First-principles data

Formula; Space group; Case; Functional; Result
LaRu₂GeSi; I4mm, No. 107; (100) face, 6.3 Å slab; r2SCAN+SOC; density of states within about 0.2 eV of the Fermi level 0.677 states/eV per atom
rock salt AmP; -; -; PBEsol+SOC; "density of states within about 0.2 eV of the Fermi level 2.119 states/eV per atom; largest spin moment on one atom 5.629 μB; largest orbital moment on one atom, in size 1.163 μB"
V2Pd3; I4/mmm; -; r2SCAN+D3(BJ)-ATM; density of states within about 0.2 eV of the Fermi level 0.928 states/eV per atom
WPtCu; P4/nmm, No. 129; (100) face, 6.9 Å slab; LDA; density of states within about 0.2 eV of the Fermi level 0.670 states/eV per atom
WPd₃; Pmmn, No. 59; -; rev-vdW-DF2; density of states within about 0.2 eV of the Fermi level 0.640 states/eV per atom
Y₃PtAl₃Si₂; P6̄2m, No. 189; (101̄0) face, 17.8 Å slab; r2SCAN; density of states within about 0.2 eV of the Fermi level 0.327 states/eV per atom
Ti₅AuIn₄; P4/mmm, No. 123; (101) face, 11.7 Å slab; r2SCAN; density of states within about 0.2 eV of the Fermi level 0.913 states/eV per atom
Sc₃IrGa₅; P6̄2m, No. 189; (101̄0) face, 22.8 Å slab; optB88-vdW; density of states within about 0.2 eV of the Fermi level 0.496 states/eV per atom
Ti₂WRh; -; film with its surfaces parallel to the (110) planes, ≈9-Å-thick layer; PBEsol; density of states within about 0.2 eV of the Fermi level 1.098 states/eV per atom
AuCu₂Zn; Pmmm, No. 47; -; r2SCAN; "density of states within about 0.2 eV of the Fermi level 0.264 states/eV per atom; mean Fermi velocity 10.41 10⁵ m/s"
VPd7; I4/mmm; -; r2SCAN; density of states within about 0.2 eV of the Fermi level 0.856 states/eV per atom
Al; R-3m; (10-10) surface, 10.7 Å film; HISS; density of states within about 0.2 eV of the Fermi level 0.366 states/eV per atom
La₃AuZn₂; -; film with its surfaces parallel to the (110) planes, ≈8-Å-thick layer; HSE06; density of states within about 0.2 eV of the Fermi level 0.840 states/eV per atom
La₂Pd₄P₃; I4̄m2, No. 119; (100) face, 4.2 Å slab; r2SCAN+SOC; density of states within about 0.2 eV of the Fermi level 0.628 states/eV per atom
Ir₃Zn; Imm2, No. 44; (100) face, 6.8 Å slab; PBEsol; density of states within about 0.2 eV of the Fermi level 1.111 states/eV per atom
AlSnS2; R-3m; -; BLYP; "density of states within about 0.2 eV of the Fermi level 0.175 states/eV per atom; mean Fermi velocity 8.558 10⁵ m/s"